- diamond-cubic Ge (Fd3̄m), Mn interstitial (Mnᵢ), at the measured lattice, charge +1, spin 2, about C3v symmetry, nucleus: Ge with 4 Ge at 2.45 to 2.53 Å and 1 Mn at 2.46 Å, 2.46 Å from the atom with the most spin: HSE06 (remark: the isotropic part lacks core polarization) principal ⁷³Ge hyperfine value (smallest in size) 8.06 MHz, principal ⁷³Ge hyperfine value (middle in size) 8.06 MHz, principal ⁷³Ge hyperfine value (largest in size) 10.8 MHz